optB86b-vdW on r²SCAN geometries run on hexagonal CW in No. 187, Zn diffusing by the vacancy mechanism, substitutional on the W site, paired with a W vacancy, chemical potentials limited by the elemental phases or spontaneous vacancy formation, competing compounds neglected (remark: the same calculation in r2SCAN missed its lab check; diffusion in real samples may be far faster) finished: Q with thermal equilibrium vacancies (W-rich limit) = 9.16 eV, Q with thermal equilibrium vacancies (C-rich limit) = 8.67 eV
DFT-r2SCAN run on IrSi in Pnma, Zr migration by the vacancy mechanism, on Ir's site, paired with a vacancy of Ir, axes b < a < c, rich limits set by the pure elements or spontaneous vacancies, ignoring other compounds (remark: this method missed its lab check; may not be converged with the cell's size; diffusion in real samples may be far faster) finished: Q with thermal equilibrium vacancies (Ir-rich limit) = 3.77 eV, Q with thermal equilibrium vacancies (Si-rich limit) = 2.30 eV
RPBE on r²SCAN geometries run on hexagonal CMo in No. 187, Zn diffusing by the vacancy mechanism, substitutional on the Mo site, paired with a Mo vacancy, chemical potentials limited by the elemental phases or spontaneous vacancy formation, competing compounds neglected (remark: the same calculation in r2SCAN missed its lab check; diffusion in real samples may be far faster) finished: Q with thermal equilibrium vacancies (Mo-rich limit) = 7.74 eV, Q with thermal equilibrium vacancies (C-rich limit) = 7.37 eV
DFT-r2SCAN run on Ti2AlN in P63/mmc, Au migration by the vacancy mechanism, on Al's site, paired with a vacancy of Al (remark: this method missed its lab check; diffusion in real samples may be far faster) finished: equilibrium-vacancy diffusion activation energy with μ_Al set to bulk Al = 4.01 eV
optB86b-vdW on r²SCAN geometries run on hexagonal AlCV2 in No. 194, Zn diffusing by the vacancy mechanism, substitutional on the Al site, paired with V_Al (remark: the same calculation in r2SCAN missed its lab check; diffusion in real samples may be far faster) finished: equilibrium-vacancy diffusion activation energy with μ_Al set to bulk Al = 3.66 eV
PBEsol on r²SCAN geometries run on Ru2Al3 in I4/mmm, Bi migration by the vacancy mechanism, starting from Bi on Ru's site and a vacancy of Ru, whose lowest pair has Bi moved to Al's site, rich limits set by the pure elements or spontaneous vacancies, ignoring other compounds (remark: the same calculation in r2SCAN missed its lab check; an upper bound; diffusion in real samples may be far faster) finished: Q with thermal equilibrium vacancies (Ru-rich limit) = 5.27 eV, Q with thermal equilibrium vacancies (Al-rich limit) = 3.59 eV
DFT-r2SCAN run on Ta2AlC in P63/mmc, Ge migration by the vacancy mechanism, on Al's site, paired with a vacancy of Al (remark: this method missed its lab check; diffusion in real samples may be far faster) finished: equilibrium-vacancy diffusion activation energy with μ_Al set to bulk Al = 3.41 eV
PBEsol on r²SCAN geometries run on hexagonal Re in No. 194, La diffusing by the vacancy mechanism, substitutional on the Re site, paired with V_Re (remark: the same calculation in r2SCAN missed its lab check on differences between solutes; may not be converged with the cell's size) finished: Q with thermal equilibrium vacancies = 4.22 eV, activation energy for diffusion with a frozen-in vacancy concentration = 0.72 eV